formula & case & functional & net spin within the atom's Voronoi cell [electrons] & s-orbital spin population in the atom's PAW sphere [electrons] & N$_p$↑ − N$_p$↓ in the atom's PAW sphere [electrons] & integrated d spin density inside the atomic PAW sphere [electrons] \\
\hline
4H-CSi & Ti-N pair ($\mathrm{Ti_{Si}}$–$\mathrm{N_{i}}$), 4H polytype, charge 0, spin 1/2, on the quasi-cubic site of Si, about Cs symmetry, nucleus: Si with 1 N at 1.67 Å and 3 C at 1.85 to 1.86 Å, 1.67 Å from the atom with the most spin & HSE06 hybrid DFT & 0.003 & -0.002 & -0.007 & 0.009 \\